DFT results

compound	system	method	smallest interatomic distance between non-bonded adsorbate Si and surface Cl atoms [Å]
trisilylamine adsorbed on Si(100)-(2×1), with one Cl on each dimer atom	intact molecule, surface coverage 0.85 nm^-2	r2SCAN+rVV10	3.60